Relaxed structures from a DFT study of the reaction AlH3(N(CH3)3)* → AlH3* + N(CH3)3* on Al/Ir-terminated IrAl(110) precovered with 15.6 Ir per nm²

They can include metastable forms and reference structures, such as a clean host or a free molecule. Learned potentials proposed many of the starting structures, and made any amorphous part.

A slab (Al32Ir48), relaxed in rev-vdW-DF2 with the first 32 atoms held:
80
Lattice="10.4141 0 0 -3.4714 9.8185 0 0 0 30" pbc="T T F"
Ir 0.868 1.227 6
Al 3.471 1.227 6
Ir 6.075 1.227 6
Al 8.678 1.227 6
Al 0 3.682 6
Ir 2.603 3.682 6
Al 5.207 3.682 6
Ir 7.81 3.682 6
Ir -0.868 6.136 6
Al 1.736 6.136 6
Ir 4.339 6.136 6
Al 6.943 6.136 6
Al -1.736 8.591 6
Ir 0.868 8.591 6
Al 3.471 8.591 6
Ir 6.075 8.591 6
Al 0 0 8.126
Ir 2.603 0 8.126
Al 5.207 0 8.126
Ir 7.81 0 8.126
Ir -0.868 2.455 8.126
Al 1.736 2.455 8.126
Ir 4.339 2.455 8.126
Al 6.943 2.455 8.126
Al -1.736 4.909 8.126
Ir 0.868 4.909 8.126
Al 3.471 4.909 8.126
Ir 6.075 4.909 8.126
Ir -2.603 7.364 8.126
Al 0 7.364 8.126
Ir 2.603 7.364 8.126
Al 5.207 7.364 8.126
Ir 0.862 1.234 10.217
Ir 6.069 1.234 10.217
Al 1.755 6.134 10.239
Al 6.962 6.134 10.239
Al -1.765 8.565 10.198
Ir 0.836 8.588 10.23
Al 3.442 8.565 10.198
Ir 6.043 8.588 10.23
Al 3.482 1.243 10.287
Al 8.689 1.243 10.287
Al 0.037 3.679 10.256
Ir 2.641 3.681 10.27
Al 5.244 3.679 10.256
Ir 7.848 3.681 10.27
Ir -0.852 6.132 10.255
Ir 4.355 6.132 10.254
Ir 0.928 4.924 12.311
Ir 6.135 4.924 12.312
Ir 2.567 7.37 12.314
Ir 7.774 7.37 12.315
Ir -1.048 9.784 12.257
Ir 4.16 9.784 12.257
Ir -0.712 2.474 12.395
Ir 4.496 2.474 12.395
Al 1.56 9.769 12.375
Al 6.767 9.77 12.375
Al 1.907 2.467 12.473
Al 7.114 2.467 12.473
Al -1.636 4.902 12.469
Al 3.571 4.902 12.469
Al -0.014 7.358 12.474
Al 5.192 7.358 12.475
Ir 0.977 0.967 14.316
Ir 6.184 0.966 14.316
Ir 3.585 0.855 14.48
Ir 8.792 0.855 14.481
Ir 1.352 8.347 14.511
Ir 6.56 8.347 14.511
Ir -1.232 8.387 14.51
Ir 3.976 8.387 14.511
Ir 1.271 3.626 14.603
Ir 6.479 3.625 14.602
Ir -0.022 5.926 14.59
Ir 2.614 5.886 14.552
Ir 5.185 5.925 14.591
Ir 7.821 5.886 14.552
Ir 3.851 3.567 14.693
Ir 9.059 3.567 14.693
